Simulation summary

Compound  System  Method  Remark  Result
reaction Ir(EtCp)(cod)* + O* → Ir(cyclo[C(CH2CH2)CHCHCHCH])(cod)* + OH* on Ir(100)  cod: 1,5-cyclooctadiene  harmonic transition-state theory on rev-vdW-DF2  this method missed its lab check on barriers; a lower path, on which other bonds change too, may exist  log10 k_fwd (s⁻¹ per site, unit coverages) at 200 °C 4.1; log10 k_fwd (s⁻¹ per site, unit coverages) at 300 °C 5.5; log10 k_fwd (s⁻¹ per site, unit coverages) at 400 °C 6.6
reaction RhCp(CO)2* + O* → Rh(CO)2* + cyclo[CH(O)CHCHCHCH]* on Rh(211) precovered with 7.9 O per nm²  supercell area of 1.78 nm²  harmonic transition-state theory on rev-vdW-DF2  this method missed its lab check on clean surfaces' barriers; the layer rearranges into a higher form than its reference, and a lower one may exist; an adsorbate's ring lies on the surface, and has nearly left its metal; may be too fast, as any rise to the separated fragments isn't counted  log10 k_fwd (s⁻¹ per site, unit coverages) at 200 °C -2.2; log10 k_fwd (s⁻¹ per site, unit coverages) at 300 °C 0.5; log10 k_fwd (s⁻¹ per site, unit coverages) at 400 °C 2.4
the reaction CH3O* → HCHO* + H* on Si/Ti-terminated Ti5Si3(0001)  -  harmonic transition-state theory on RPBE//rev-vdW-DF2  the program warned about an electronic state  log10(kf/s⁻¹) at 200 °C 2.6; log10(kf/s⁻¹) at 300 °C 4.2; log10(kf/s⁻¹) at 400 °C 5.4; log10 of the reverse reaction rate per site in s⁻¹ at unit coverages and 300 °C -0.6
ring-opening step cyclo[CCHCHCHCH]* → CHCHCHCHC* on Al/Ru-terminated RuAl(110)  -  harmonic transition-state theory on RPBE//rev-vdW-DF2  -  log10(kf/s⁻¹) at 200 °C 6.0; log10(kf/s⁻¹) at 300 °C 7.3; log10(kf/s⁻¹) at 400 °C 8.1; decadic logarithm of the backward rate coefficient in s⁻¹ at 300 °C 2.7